DFT results

crystal & system & theory & remark & result \\
\hline
initially clean Al(100) with 9.4 F atoms added per nm² & recoil ejection of F from the surface, 1.27 nm² slab at 0 K, outermost F with 1 bond to substrate Al, launched at 8.417 eV along the outward normal, single run & r2SCAN molecular dynamics & - & potential energy change at 6.05 fs 1.70 eV; potential energy change at 13.16 fs 3.65 eV; potential energy change at 20.34 fs 4.91 eV; potential energy change at 31.04 fs 6.02 eV; potential energy change at 44.13 fs 6.52 eV \\
amorphous In-Ga-Zn-O (In:Ga:Zn = 2:1:3) & O atom (bonded to 1 In and 3 Zn; 3.05 Å from the defect) at an O vacancy holding one H (charge -1; as H on metal; the missing O was bonded to 1 In and 3 Zn; nearest metals Zn at 2.0 Å, Zn at 2.2 Å, In at 2.2 Å, Zn at 2.4 Å and Zn at 3.2 Å) & HSE06 on r2SCAN geometries & such values missed their lab check; a learned potential made the glass; it may ionize in a larger cell; metals trap two of the electrons, and in HSE06 such forms are almost never as stable as charge +1 & ¹⁷O NMR quadrupolar coupling parameter C_Q 2.60 MHz \\